Calculated properties

Within r2SCAN meta-GGA, SnIn3Pd8 (space group P-6m2, no. 187) (at 4 GPa) is found to have a cell volume per atom of 16.3 Å3/atom.
Within PET-MAD-S 1.6 (machine-learned potential), ordered Sc0.5In0.5N (space group C2/m, no. 12) (+1% biaxial strain in the (001) plane, other dimensions held) is found to have a strain energy E_s of 3.371 meV/atom and an average in-plane stress (tensile positive) of 4.441 GPa.
Within DFT (PBE), Mo2Ni9Ga3 (space group P-3m1) is found to have a cell volume per atom of 13.6 Å3/atom.
ordered Si0.125Ge0.875 (space group Cm, no. 8) was studied in r2SCAN meta-GGA, where its cell volume per atom equals 22.4 Å3/atom.
W2Mo2SeTe7 (space group P3m1) (-2% biaxial strain in the (0001) plane) was studied in HSE06@PBE, where its calculated direct gap E_g,dir equals 1.386 eV.
ordered In0.5Sc0.5As2N3 (space group P3m1, no. 156) was studied in DFT (PBEsol), where its calculated density equals 5.222 g/cm^3, its average nearest-neighbor distance equals 2.031 Å, its lattice constant a equals 3.718 Å, its c-axis length equals 14.44 Å and its avg. NN distance at the As site (4 neighbors) equals 2.119 Å.
Within GW (G₀W₀@PBE), ordered In0.5Al0.5N (space group P3m1, no. 156) (+2% biaxial strain in the (11-20) plane) is found to have a calculated direct gap E_g,dir of 1.561 eV. Measurements on In0.5Al0.5N (alloy, wurtzite, P63mc) find an optical gap of 2.56 eV (film, sputtered on sapphire, degenerate n-type 10^20-10^21 cm-3, Burstein-Moss shifted).
Within PBE+U, Rb2EuIn7 (space group Cmcm) is found to have a lattice constant a of 5.160 Å, a cell length b of 12.27 Å and a c-axis length of 20.41 Å.
Within DFT (PBEsol), ordered Rb0.5K0.5AsF6 (space group P-1, no. 2) is found to have a bulk modulus B of 12 GPa.
MgBaF2Br2 (space group Cm, no. 8) was studied in r2SCAN meta-GGA (remark: doubtful), where its hole conductivity effective mass (directional harmonic mean) equals 1.226 m_e.
NbC (space group P63/mmc, no. 194) was studied in PW91, where its near-Fermi-level density of states (DOS, window half-width ≈ 0.2 eV) equals 0.467 states/eV per atom and its mean Fermi speed equals 5.772 10⁵ m/s.
Within DFT (PBE), TaMo3S6Se2 (space group P3m1, no. 156) (-3% biaxial strain in the (0001) plane) is found to have a near-Fermi-level density of states (DOS, window half-width ≈ 0.4 eV) of 0.183 states/eV per atom.